{"formula": "ordered PtSi0.25Ge0.75", "sg": "R3", "case": "in the unit cell of Ni4SiGe3", "xc": "AM05", "density of states at the Fermi level [states/eV per atom]": 0.250}
{"formula": "Ru2Co3Ni3", "sg": "P4mm", "xc": "DFT (PBE)", "net spin moment [μB per atom]": 0.68}
{"formula": "CdCoO2", "sg": "Pmmm", "xc": "DFT (PBE)", "V/N [A^3/atom]": 11.9}
{"formula": "GaAlNAs", "sg": "P3m1", "xc": "DFT (PBE)", "unit-cell parameter a [Å]": 3.605, "c lattice constant [Å]": 12.02, "crystallographic density D_x [g/cm^3]": 4.558, "average distance from each atom to its closest neighbor [Å]": 2.115}